Simulation summary

According to r2SCAN, an As_Ge center in rhombohedral IrNiGe₂Si₂ (space group R3̄m) (1 in 8) has a density of states within about 0.4 eV of the Fermi level of 0.266 states/eV per atom.
At the r²SCAN+SOC level, a Cd_Ag center (site 3 of 6) in trigonal Ag₂Cu (space group P3m1) (1 in 24) shows a density of states within about 0.4 eV of the Fermi level of 0.263 states/eV per atom.
According to HSE06, an Al_Y (q = 0) center in orthorhombic YSc₂RhAl₃Si₂ (space group Amm2) (36-atom cell) has a density of states within about 0.4 eV of the Fermi level of 0.245 states/eV per atom.
At the r2SCAN level, the monoclinic Ag₃Zn₃Al₂ (010) surface (space group C2/m) (9.1 Å film) shows a work function of 4.5 eV.
At the r2SCAN level, a V_O (q = 0) center (site 1 of 2) in rhombohedral Ni₂GaGeO₆ (space group R3) (40-atom cell) shows a mean outward shift of the defect site's first shell of neighbours of 0.031 Å and a largest shift of a host atom of 0.184 Å.
At the rev-vdW-DF2 level, an Arᵢ (q = 0) center in monoclinic SrPt₃P (space group C2/m) (30-atom cell, from the pure elements) (remark: doubtful: it includes the strain energy of another functional's geometry) shows a formation energy of 4.6 eV.
According to r2SCAN, tetragonal B₄P₃As (space group I4̄2m) has a volume of 12 Å³/atom.
According to r2SCAN, monoclinic Y₂Au₂ZnHg₂ (space group Cm) has a density of states within about 0.4 eV of the Fermi level of 0.499 states/eV per atom and an energy of mixing from Y2Au2Zn3 and Y2Au2Hg3 in the C2/m structure of -4.474 meV/atom.
According to LDA, Sc4GaN5 (space group Immm) has a calculated smallest direct gap of 0.728 eV.
According to HSE06, the orthorhombic ordered In₀.₄Al₀.₆P₀.₆As₀.₄ (100) surface (space group Imm2) (8.1 Å film) has a calculated smallest direct gap of 2.302 eV.
According to LDA, a neutral N vacancy (next to 5 Sc and 1 Y) in Y2Sc4InN7 (space group C2/m) (42-atom cell, from the pure elements) (remark: doubtful: it includes the strain energy of another functional's geometry) has a formation energy of 4.0 eV.
At the MS0 level, an atomically thin sheet of tetragonal TlCuSe (space group P4/nmm) (2 layers) shows an ionization energy of 3.0 eV.